Simulation summary

compound; symmetry; case; method; remark; result
GaN (gallium nitride); -; substitutional Be impurity at the Ga site, -1 charge state, 1 × 10²⁰ defects per cm³, excluding phonon scattering by free carriers; PBEsol (partly with r²SCAN force constants) + T-matrix and Boltzmann transport; "the same calculation in r2SCAN missed its lab check on dopants that give free carriers; the defect's scattering is probably a little low"; "in-plane (⊥ c) lattice thermal conductivity at room temperature 153 W/(m K); κ_L ∥ c at room temperature 147 W/(m K)"
ZnO (zinc oxide); -; substitutional Sb impurity at the Zn site, +3 charge state, 1 × 10²⁰ defects per cm³, excluding phonon scattering by free carriers; HSE06 (partly with r²SCAN force constants) + T-matrix and Boltzmann transport; "the same calculation in r2SCAN missed its lab check on dopants that give free carriers; the defect's scattering is probably a little low; the change in the bonds probably reaches beyond the atoms calculated"; "in-plane (⊥ c) lattice thermal conductivity at room temperature 28.4 W/(m K); κ_L ∥ c at room temperature 26.2 W/(m K)"
4H-SiC; P63mc; substitutional H impurity at the C site, 4H polytype, H displaced from the quasi-cubic C site, q = +1, without phonon-carrier scattering, orientation-averaged; PBEsol (partly with r²SCAN force constants) + T-matrix and Boltzmann transport; "the same calculation in r2SCAN missed its lab check on dopants that give free carriers; the defect's scattering is probably a little low; rough, as it's largely extrapolated to long waves; from a small supercell, whose images affect the defect strongly; rough, as an atom is too loosely held to be harmonic"; κ_lat(300 K) at a defect concentration of 1×10²¹ cm⁻³ 38.9 W/(m K)
AlN (aluminum nitride); -; substitutional Ir impurity at the Al site, charge state +2, free-carrier scattering neglected, defect concentration 1 × 10²⁰ cm⁻³, directionally averaged; HSE06 (partly with r²SCAN force constants) + T-matrix and Boltzmann transport; "the same calculation in r2SCAN missed its lab check on dopants that give free carriers; the defect's scattering is probably a little low; from a small supercell, whose images affect the defect strongly"; "phonon thermal conductivity k_ph at room temperature for a Casimir length of 20 nm 27.0 W/(m K); phonon thermal conductivity k_ph at room temperature for a Casimir length of 100 nm 51.5 W/(m K); phonon thermal conductivity k_ph at room temperature for a Casimir length of 1000 nm 71.9 W/(m K)"
alpha-Al2O3; -; interstitial P, charge state +3, free-carrier scattering neglected, defect concentration 1 × 10²⁰ cm⁻³, directionally averaged; PBEsol (partly with r²SCAN force constants) + T-matrix and Boltzmann transport; "the same calculation in r2SCAN missed its lab check on dopants that give free carriers; the defect's scattering is probably a little low"; "phonon thermal conductivity k_ph at room temperature for a Casimir length of 20 nm 9.20 W/(m K); phonon thermal conductivity k_ph at room temperature for a Casimir length of 100 nm 14.2 W/(m K); phonon thermal conductivity k_ph at room temperature for a Casimir length of 1000 nm 21.1 W/(m K)"
cubic In2O3; -; V_In, In position of site symmetry C2, defect charge -3, electron-phonon scattering not included; r²SCAN + T-matrix and Boltzmann transport; "this method missed its lab check on dopants that give free carriers; the defect's scattering is probably a little low; the change in the bonds probably reaches beyond the atoms calculated; a lower structure may have been missed; this charge state may not be the stable one"; "phononic thermal conductivity at room temperature with 1 × 10¹⁷ defects per cubic centimeter 13.4 W/(m K); lattice thermal conductivity κ_L (300 K, 1e18 defects/cm³) 13.4 W/(m K); lattice thermal conductivity at room temperature for a defect concentration of 1 × 10¹⁹ cm⁻³ 12.9 W/(m K); lattice thermal conductivity at room temperature for a defect concentration of 1 × 10²⁰ cm⁻³ 10.1 W/(m K)"
InP (indium phosphide); -; substitutional Se impurity at the P site, +1 charge state, excluding phonon scattering by free carriers; HSE06 (partly with r²SCAN force constants) + T-matrix and Boltzmann transport; "the same calculation in r2SCAN missed its lab check on dopants that give free carriers; the defect's scattering is probably a little low"; "phononic thermal conductivity at room temperature with 1 × 10¹⁷ defects per cubic centimeter 71.6 W/(m K); lattice thermal conductivity κ_L (300 K, 1e18 defects/cm³) 70.4 W/(m K); lattice thermal conductivity at room temperature for a defect concentration of 1 × 10¹⁹ cm⁻³ 62.0 W/(m K); lattice thermal conductivity at room temperature for a defect concentration of 1 × 10²⁰ cm⁻³ 38.1 W/(m K); κ_lat(300 K) at a defect concentration of 1×10²¹ cm⁻³ 17.4 W/(m K)"
cubic BN; -; -; HSE06 (partly with r²SCAN force constants) + Boltzmann transport (3- and 4-phonon and isotope scattering); only informally compared with measurements; "phonon thermal conductivity k_ph at room temperature for a Casimir length of 20 nm 69.3 W/(m K); phonon thermal conductivity k_ph at room temperature for a Casimir length of 100 nm 225 W/(m K); phonon thermal conductivity k_ph at room temperature for a Casimir length of 1000 nm 579 W/(m K)"
β-Si3N4; -; substitutional Mg impurity at the Si site, charge q = 0, 2S = 2, direction-averaged; HSE06 (partly with r²SCAN force constants) + T-matrix and Boltzmann transport; "the same calculation in r2SCAN missed its lab check; leaves out scattering by the defect's spin or reorientation; rough, as it's largely extrapolated to long waves; this method makes the pure crystal's conductivity far too high; the force constants are rough"; κ_lat(300 K) at a defect concentration of 1×10²¹ cm⁻³ 24.4 W/(m K)
zinc-blende Ge0.5Si0.5; -; substitutional Be impurity at the Ge site, ordered cell, defect charge -2, defect density 1e20 cm⁻³, scattering by free carriers not included; HSE06 (partly with r²SCAN force constants) + T-matrix and Boltzmann transport; "the same calculation in r2SCAN missed its lab check on dopants that give free carriers; from a small supercell, whose images affect the defect strongly; the real, disordered material conducts heat much less well"; "phonon thermal conductivity k_ph at room temperature for a Casimir length of 20 nm 8.69 W/(m K); phonon thermal conductivity k_ph at room temperature for a Casimir length of 100 nm 20.4 W/(m K); phonon thermal conductivity k_ph at room temperature for a Casimir length of 1000 nm 45.0 W/(m K)"
Ge; -; substitutional Rh impurity, -1 charge state, excluding phonon scattering by free carriers; PBEsol (partly with r²SCAN force constants) + T-matrix and Boltzmann transport; "the same calculation in r2SCAN missed its lab check on dopants that give free carriers; rough, as its electronic state depends on the k-points; the host's gap nearly or wholly closes in this functional; the force constants are rough; sensitive to a small gap between the defect's levels"; "phononic thermal conductivity at room temperature with 1 × 10¹⁷ defects per cubic centimeter 49.2 W/(m K); lattice thermal conductivity κ_L (300 K, 1e18 defects/cm³) 45.6 W/(m K); lattice thermal conductivity at room temperature for a defect concentration of 1 × 10¹⁹ cm⁻³ 34.9 W/(m K); lattice thermal conductivity at room temperature for a defect concentration of 1 × 10²⁰ cm⁻³ 17.4 W/(m K); κ_lat(300 K) at a defect concentration of 1×10²¹ cm⁻³ 5.06 W/(m K)"
zinc-blende BP; F-43m; substitutional Ta impurity at the B site, neutral charge state, spin moment 2 μ_B, defect density 1×10²⁰ cm⁻³; HSE06 (partly with r²SCAN force constants) + T-matrix and Boltzmann transport; "the same calculation in r2SCAN missed its lab check; leaves out scattering by the defect's spin or reorientation; from a small supercell, whose images affect the defect strongly"; "κ_L (300 K, defect mass perturbation only) 133 W/(m K); κ_lat at room temperature with the defect modeled as a pure force-constant perturbation 175 W/(m K)"